First-principles data

r²SCAN predicts that an O atom (bonded to 2 In and 1 Ga; 3.09 Å from the defect) at an O vacancy holding one H (charge -1; as H on metal; the missing O was bonded to 2 In and 2 Zn; nearest metals Zn at 1.8 Å, In at 2.1 Å, Zn at 2.1 Å, In at 2.4 Å and Ga at 3.3 Å) in amorphous InGaZnO₄ quenched at 270 K/ps (remark: such values missed their lab check; a learned potential made the glass; it may ionize in a larger cell; metals trap two of the electrons, and in HSE06 such forms are almost never as stable as charge +1) has a quadrupole coupling C_Q of ¹⁷O of 4.78 MHz and a field-gradient asymmetry η of 0.33.
LAK on r2SCAN geometries predicts that an O atom (bonded to 4 In; 3.56 Å from the defect) at interstitial H (charge -1; as H on metal; nearest metals In at 1.8 Å, In at 2.0 Å, In at 2.8 Å, In at 3.2 Å and In at 3.3 Å) in In₂O₃ with an amorphous structure (remark: such values missed their lab check; a learned potential made the glass; usually not the lowest form at this charge; the sign means little, as η is near 1) has a quadrupole coupling C_Q of ¹⁷O of 1.42 MHz.
LAK on r2SCAN geometries gives an O atom (bonded to 2 In and 2 Zn; 3.98 Å from the defect) at interstitial H (charge -1; as a hydroxyl; nearest metals In at 2.5 Å, In at 2.7 Å, Zn at 2.8 Å, Zn at 2.8 Å and In at 2.9 Å) in amorphous 2:1:1 indium-gallium-zinc oxide (remark: such values missed their lab check; a learned potential made the glass; the structure isn't a minimum in HSE06; metals trap two of the electrons, and in HSE06 such forms are almost never as stable as charge +1; includes a lasting rearrangement of the glass) a quadrupole coupling C_Q of ¹⁷O of 1.42 MHz.
r²SCAN gives an O atom (bonded to 3 In; 2.93 Å from the defect) at interstitial H (charge +1; as a hydroxyl; nearest metals Zn at 2.5 Å, In at 2.6 Å, Ga at 2.6 Å, In at 2.7 Å and In at 3.0 Å) in amorphous 4:1:1 indium-gallium-zinc oxide (remark: such values missed their lab check; a learned potential made the glass) a quadrupole coupling C_Q of ¹⁷O of 4.84 MHz and a field-gradient asymmetry η of 0.67.
LAK on r2SCAN geometries gives an O atom (bonded to 4 In; 3.79 Å from the defect) at an O vacancy holding one H (charge +1; as H on metal; the missing O was bonded to 3 In; nearest metals In at 2.0 Å, In at 2.3 Å, In at 2.4 Å, In at 3.1 Å and In at 3.6 Å) in amorphous 10:1:1 indium-gallium-zinc oxide (remark: such values missed their lab check; a learned potential made the glass) a quadrupole coupling C_Q of ¹⁷O of -2.70 MHz.
r2SCAN with semicore states gives an O atom (bonded to 4 In at 2.09 to 2.19 Å) in amorphous 3:1:2 indium-gallium-zinc oxide (defect-free, melt-quenched sample 4) (remark: such values missed their lab check; a learned potential made the glass) a quadrupole coupling C_Q of ¹⁷O of 2.26 MHz.